DFT results

bilayer of α-In2Se3 (fourfold side up) on α-In2Se3 (fourfold side down) in AbBcA AcBbA stacking, biaxial strain of +4%, stacking sequence read from the bottom up, capital letters denote anions
functional: optB86b-vdW
remark: not checked against measurements; rough, as the gap is nearly or fully closed; sensitive to the choice of valence shells
stacking energy ΔE_stack relative to the AbBcA BaCcB registry: 144.16 meV per unit cell
interlayer distance between facing atomic planes: 3.791 Å